Computed values

At the r²SCAN level, LaPd5 (P6/mmm) (structure optimized with r2SCAN) shows a product of bulk resistivity and electron mean free path for current along a, with constant mean free path of 15.2 ×10⁻¹⁶ Ω m², a (ρ₀λ)_c, constant mean free path of 8.25 ×10⁻¹⁶ Ω m² and a resistivity-mean free path product ρλ in the constant-λ approximation (from the orientationally averaged conductivity) of 11.9 ×10⁻¹⁶ Ω m². At the LAK + Boltzmann transport with a constant relaxation time level, YCu (Pm-3m) (r2SCAN structure) (remark: the same calculation in r2SCAN missed its lab check on Hall coefficients for a constant mean free path) shows an ordinary low-field Hall coefficient RH at 295 K (negative for electrons) of 0.776 ×10⁻¹⁰ m³/C. At the r2SCAN with HSE06 band edges level, Ge substituting for Hf (GeHf) in zircon-type hafnium silicate (chemical potentials referenced to the elemental phases) (remark: not checked against measurements) shows a ΔHf (EF = E_VBM + Eg/2) of 9.04 eV and a stable charge state q at midgap EF of 0.00 e. At the LC-ωPBE-D3(BJ)/SMD//B3LYP-D4 level, the aqueous cleavage of the Ge-O bond of Ge(OGeH3)(OH)2-OGeH3 (a cluster model of GeO2) by HF (3 further explicit waters, etchant at 1 mol/L, associative path) (remark: this method missed its lab check; the change with temperature is unreliable) shows a log10 of the reaction rate per bond in 1/s from the Eyring equation at 80 °C with 1 M etchant of 4.3.